DFT results

formula; system; method; remark; C 1s BE (vs. EF, one-point calibration to experiment) [eV]
clean Mo(110) surface; "C atom (bonded to H, 2 C and Hf; one of 7 alike) of intact adsorbed Hf(MeCp)2Me(OMe), 0.65 nm⁻² coverage"; PBEsol ΔSCF on r²SCAN+rVV10 geometries; "its lab check passed, but had no case like this; partly dissociated, with a bond stretched by over 18%; at best metastable, as a reacted form is lower"; 284.80